Calculations on the reaction Hf(NMe2)4 → Hf(NMe2)3* + NMe2* (Hf(NMe2)4 = tetrakis(dimethylamido)hafnium) at a full inhibitor layer of pivalic acid (bound by tBuCOOH → C5H9O2* + ½ H2; 3.8 per nm²) on bare Ru(0001) (1.57 nm² cell, gas at 10 Pa) with transition-state theory on r2SCAN+rVV10 (remark: not checked against measurements; from a constrained structure, not a true saddle; with estimated vibrations) yield a log10 of the prefactor of the reaction from the adsorbed state in s⁻¹ at 250 °C of 8.6 and a decadic logarithm of the rate coefficient in s⁻¹ for reaction out of the adsorbed state at 250 °C of -42.4.
With transition-state theory on r2SCAN+rVV10, we obtain for the reaction Mo(CO)6 → Mo(CO)5* + CO at a full inhibitor layer of butylphosphonic acid (bound by BuPO3H2 + OH* → PC4H10O3* + H2O; 3.4 per nm²), less one molecule per cell, on amorphous SiO2 surface bearing 4.1 OH groups per nm² (1.45 nm² supercell, gas pressure 10 Pa) (remark: not checked against measurements; from a constrained structure, not a true saddle; one patch of a glass that a learned potential made; the slab has a lower form; with estimated vibrations) a log10 of the prefactor of the reaction from the adsorbed state in s⁻¹ at 250 °C of 12.1 and a decadic logarithm of the rate coefficient in s⁻¹ for reaction out of the adsorbed state at 250 °C of -9.7.